First-principles data

Compound & Symmetry & Case & Method & Remark & ΔEf [eV/atom] \\
\hline
Zr2Ni2Sn & P42/mnm, tetragonal & - & r2SCAN & - & -0.6 \\
FrCsTeCl6 & F-43m, cubic & - & MS2 & - & -1.4 \\
Hf2ZrTiN2 & Amm2 & - & PBEsol & - & -1.4 \\
PdAu2Sn2Sb2 & C2/m, monoclinic & - & PET-OMat-S (machine-learned potential) & - & -0.2 \\
Ca4MgTeS4 & Immm, orthorhombic & - & optB88-vdW & - & -2.2 \\
Rb2MgHF3 & Immm, orthorhombic & - & PBEsol & - & -2.4 \\
VInGa3 & R-3m, rhombohedral & - & MACE-MPA-0 (machine-learned potential) & - & 0.0 \\
La2Pd6Sn & P-3m1, trigonal & - & r2SCAN & - & -0.8 \\
Ti6C3N2 & C2/m, monoclinic & - & MS0 & doubtful: it includes the strain energy of another functional's geometry & -1.3 \\
LiAg4Cu & Amm2, orthorhombic & - & r2SCAN & - & 0.0 \\
HfTaB4 & P6/mmm, hexagonal & - & rMS-RPBEl & doubtful: it includes the strain energy of another functional's geometry & -0.8 \\
PtAl4Ge & P4/mmm, tetragonal & - & r2SCAN+SOC & doubtful: it includes the strain energy of another functional's geometry & -0.5 \\
MgNiO3 & R-3, rhombohedral & - & RPA@r2SCAN & - & -1.7 \\
Li4Hf3TiRh4Pb4 & P-43m, cubic & - & MACE-MPA-0+D3(BJ) (machine-learned potential) & - & -0.5 \\
Pt3PdSe8 & R-3m & sheet, 1 layer & optB86b-vdW & doubtful: it includes the strain energy of another functional's geometry & -0.2 \\
Nb2Rh5Pt5 & C2/m, monoclinic & - & PET-MAD-S 1.6 (machine-learned potential) & - & -0.5 \\